Simulation summary

formula; space group; system; functional; remark; result; expt.
Ce2GaSb4As; I4mm; -; PET-OMat-S (machine-learned potential); without LO-TO splitting; highest optical phonon frequency at Γ 151 cm^-1; -
NaMnBi; P4/nmm; -0.75% biaxial strain in the (110) plane; GGA-PBE; -; V/N 25.4 Å3/atom; -
L12 Ag3Mg; Pm-3m; -; GGA-PBE; -; "orientationally averaged unscreened plasma frequency 8.657 eV; mean ρ_0 × λ over crystal directions 8.716 10⁻¹⁶ Ω m²; ν_H 0.343; polycrystalline P-wave velocity 3.780 km s⁻¹; transverse sound velocity v_t of the polycrystalline aggregate 1.849 km s⁻¹; Debye temperature derived from elastic moduli 235.8 K"; -
ordered Hf0.25Ti0.75O2; C2/m; +2% biaxial strain in the (100) plane, other dimensions held; GGA-PBEsol; doubtful; conduction-band effective mass 0.94 mₑ; -
Ti4Ni7Ge6; Im-3m; -; PET-OMat-S (machine-learned potential); -; K_0 154 GPa; -
gallium arsenide (GaAs); P63mc; on the lattice of InAs; LDA; -; K_0 21 GPa; unstrained GaAs (F-43m): bulk modulus 75.3 GPa (298 K, adiabatic)
CoCu2; Fm-3m; -; GGA-PBE; -; V/N 14.0 Å3/atom; -
YCoP; P63/mmc; -; GGA-PBE; -; "lattice parameter a 3.836 Å; unit cell dimension c 15.95 Å"; -
ordered AlSe0.5S0.5; R3m; -; PBE+D3(BJ); doubtful; V/N 23.0 Å3/atom; -
Li5HfNAs2; P4/mmm; -; r²SCAN; doubtful: it includes the strain energy of another functional's geometry; formation enthalpy -0.90 eV atom⁻¹; -
TiSi3O8; C2/m; -; rigid-ion Morse (force field); -; V/N 8.9 Å3/atom; -
HfSn2Se6; P-3m1; -; rev-vdW-DF2; -; V/N 25.9 Å3/atom; -
Sr3Al3Si2TaO14; P321; -; HSE06; -; calculated lowest direct bandgap 6.468 eV; -
SnWO5; Pm; +1.5% biaxial strain in the (010) plane; GGA-PBE; -; conduction-band effective mass 0.41 mₑ; -
TiTaC2; R3m; -; PET-OMAD-S (machine-learned potential); -; formation enthalpy -0.14 eV atom⁻¹; -
TlGa3AlAs5; R3m; on the lattice of TlGa3AlP5; HSE06; -; calculated lowest direct bandgap 0.946 eV; -